Calculated properties

## anatase TiO₂ (space group I4₁/amd, no. 141), interstitial Ag
HSE results
shortest Ag–O bond length, q = +3: 1.95 Å
shortest Ag–O bond length, q = +2: 2.07 Å
shortest Ag–O bond length, q = +1: 2.18 Å